Calculated properties

Mg2SSe (R-3m) (-1% biaxial strain in the (0001) plane) was studied in r2SCAN, where its length of lattice vector a equals 3.730 Å, its c equals 18.56 Å, its calculated density equals 3.555 g cm⁻³, its mean NN distance equals 2.635 Å, its min. S–1NN distance equals 2.617 Å and its largest S–ligand distance in the first coordination shell equals 2.617 Å.
monoclinic Cu$_{2}$HgSnTeSe$_{3}$ (Cm) was studied in r2SCAN, where its length of lattice vector a equals 8.440 Å, its b-axis length equals 8.429 Å, its c equals 7.186 Å, its calculated density equals 6.467 g cm⁻³, its mean NN distance equals 2.496 Å and its cell angle beta (conventional cell) equals 125.5 degrees.
Within HSE06, monoclinic BiGaO$_{3}$ (Cm) is found to have a length of lattice vector a of 5.264 Å, a b-axis length of 5.232 Å, a c of 4.793 Å, a calculated density of 8.232 g cm⁻³, a mean NN distance of 1.948 Å and a cell angle beta (conventional cell) of 93.33 degrees.
tetragonal PdS (P4$_{2}$/mmc) was studied in r2SCAN, where its length of lattice vector a equals 3.497 Å, its c equals 6.163 Å, its calculated density equals 6.103 g cm⁻³, its mean NN distance equals 2.330 Å and its average distance between Pd and its 4 nearest neighbours equals 2.330 Å. As measured, PdS (P42/m) has a density of 6.6 g/cm³ (298 K).
Within HSE06, cubic MgHfIrAl (F-43m) is found to have a length of lattice vector a of 6.382 Å, a calculated density of 10.78 g cm⁻³, a mean NN distance of 2.763 Å and an average distance between Hf and its 8 nearest neighbours of 2.764 Å.
Within HSE06, tetragonal SrMg$_{2}$Bi$_{2}$ (I4/mmm) is found to have a length of lattice vector a of 4.562 Å, a c of 14.90 Å, a calculated density of 5.934 g cm⁻³, a mean NN distance of 3.106 Å, a min. Sr–1NN distance of 3.719 Å and a largest Sr–ligand distance in the first coordination shell of 3.719 Å.
Within r²SCAN+D3(BJ), InGaSSe (Cm) (-0.75% biaxial strain in the (001) plane) is found to have a length of lattice vector a of 10.87 Å, a b-axis length of 3.783 Å, a c of 4.930 Å, a calculated density of 5.145 g cm⁻³, a mean NN distance of 2.450 Å and a min. Ga–1NN distance of 2.367 Å.
orthorhombic TeOF$_{2}$ (Pca2$_{1}$) was studied in rVV10, where its length of lattice vector a equals 5.722 Å, its b-axis length equals 7.761 Å, its c equals 5.828 Å, its calculated density equals 4.660 g cm⁻³ and its mean NN distance equals 1.928 Å.
monoclinic InGeS$_{3}$ (C2/m) ((001) biaxial strain, ε = -2%) was studied in r²SCAN+D3(BJ), where its length of lattice vector a equals 12.09 Å, its b-axis length equals 3.555 Å, its calculated density equals 4.222 g cm⁻³, its mean NN distance equals 2.301 Å and its largest S–ligand distance in the first coordination shell equals 2.250 Å.
Within r2SCAN, VNi (P4/nmm) is found to have a length of lattice vector a of 2.944 Å, a c of 5.444 Å, a calculated density of 7.715 g cm⁻³, a mean NN distance of 2.423 Å and an average distance between V and its 14 nearest neighbours of 2.668 Å.
Within HSE06, trigonal ordered Ga$_{0.75}$Al$_{0.25}$P$_{0.25}$As$_{0.75}$ (P3m1) ((0001) biaxial strain, ε = +1%) is found to have a length of lattice vector a of 4.008 Å, a c of 13.02 Å, a calculated density of 4.507 g cm⁻³, a mean NN distance of 2.435 Å, a min. Al–1NN distance of 2.455 Å and a largest Al–ligand distance in the first coordination shell of 2.469 Å.
Within r2SCAN, monoclinic ordered Zn$_{1.5}$Cd$_{0.5}$OS (C2) ((001) biaxial strain, ε = +1%) is found to have a length of lattice vector a of 11.24 Å, a b-axis length of 5.102 Å, a c of 5.072 Å, a calculated density of 5.105 g cm⁻³, a mean NN distance of 2.103 Å and a min. Cd–1NN distance of 2.223 Å.